First-principles data

Task: estimate the harmonic transition-state theory on optB88-vdW//rev-vdW-DF2 result for the elementary step HI* → H* + I* over the silicon-terminated (112) facet of tetragonal WSi2 with oxygen preadsorbed at 14.5 atoms nm⁻² (1.24 nm² of surface per periodic cell) (remark: the same calculation in rev-vdW-DF2 missed its lab check on clean surfaces' barriers; the surface itself rearranges; the layer rearranges into a lower form than its reference; the layer has a lower arrangement that the search missed; the barrier may be too high, as the path starts above the reactants' lowest state; the layer rearranges into a higher form than its reference, and a lower one may exist; may include a further rebuilding of the surface).
Answer: log10 of the reverse reaction rate per site in s⁻¹ at unit coverages and 300 °C -11.6

Task: estimate the harmonic transition-state theory on r2SCAN+rVV10//rev-vdW-DF2 result for HCOOH* dissociation to HCOO* + H* on Cl/Mo(321) with 7.2 Cl atoms/nm² (1.11 nm² of surface per periodic cell) (remark: the same calculation in rev-vdW-DF2 missed its lab check on clean surfaces' barriers; any barrier to entering the layer is left out).
Answer: log10 of the reactive sticking coefficient at 300 °C, neglecting site blocking by the layer 0.0

Q: What does r²SCAN give for Be replacing Ru in RuTi (space group Pm-3m, No. 221) (remark: not checked against measurements)?
A: The Be impurity formation energy, referenced to bulk Be and bulk Ru is 1.58 eV.

Q: What does RPBE give for migration of Sc atoms through the bulk aluminum lattice (remark: the same calculation in r2SCAN missed its lab check)?
A: The substitutional Sc energy relative to the most stable Sc site there is 0.00 eV and the energy of substitutional Sc paired with an Al-site vacancy, relative to the lowest-energy Sc state there is 0.57 eV.

Q: What does HISS give for Si on Hf's site near the interface of monoclinic HfO2(001) on amorphous SiO2 (5.8 Å into the monoclinic HfO2 from interface 1, at a site bonded to 7 O, Fermi level at the VBM of monoclinic HfO2, against Si and hcp Hf) (remark: one site in one model; its depth differs with its charge; a hybrid's energy for a metal is a doubtful reference; not checked against measurements)?
A: The E_form(q = +1) is 3.49 eV.

Task: estimate the TASK on r2SCAN+rVV10 geometries result for a shorted metal-ferroelectric-metal structure of Pca2_1 HfO2(111) with Ru(0001) as top and bottom electrodes (6 cation planes thick, hcp Ru strained to fit the film, abrupt single-domain model, polarization counted from cubic fluorite, with 1/2 N added for each outermost cation at its top interface, polarized away from the top interface) (remark: not checked against measurements).
Answer: internal electric field along the film normal (positive along the polarization) -1.4 MV/cm

Task: estimate the HSE06 on r2SCAN geometries result for an O atom (bonded to 3 In; 2.91 Å from the defect) at an O vacancy holding one H (charge +1; as H on metal; the missing O was bonded to 4 In; nearest metals In at 2.1 Å, In at 2.2 Å, In at 2.3 Å, In at 2.8 Å and In at 3.8 Å) in amorphous oxide with a metal composition of In:Ga:Zn = 4:1:1 (remark: such values missed their lab check; a learned potential made the glass).
Answer: C_Q (e²qQ/h) of ¹⁷O 5.16 MHz

Task: estimate the ωB97M-V with measured sublimation enthalpies and rev-vdW-DF2's formation energy of the solid result for the reaction Co(iPr-amd)2(g) + 4 SiH2I2(g) → CoSi2(s) + 2 SiI4(g) + 4 CH3CCH(g) + 2 CH3CN(g) + 10 H2(g) + N2(g) (iPr-amd: N,N'-diisopropylacetamidinate) (remark: this method missed its lab check).
Answer: heat of reaction at 298 K (ΔH) 9.49 eV